Simulation summary

We ran BLYP on Ga₂AlPO₇ [No. 8] (remark: doubtful: it includes the strain energy of another functional's geometry) and found that its alloy formation enthalpy from the R3m parent compounds Al₃PO₇ and Ga₃PO₇ is 2.326 meV per atom.

When AlNiRuNb [No. 216] is calculated with DFT-r2SCAN, the formation energy is -0.48 eV atom⁻¹.

When In₃Se₂S₂ [No. 12] (-4.5% biaxial strain parallel to (001)) is calculated with DFT-r2SCAN, the lowest optical phonon frequency at Γ (imaginary shown as negative) is 62.41 1/cm.

When HfZnNiAl [F-43m] is calculated with DFT-r2SCAN (remark: doubtful: two programs disagree under PBEsol), the electron-phonon coupling parameter is 0.530.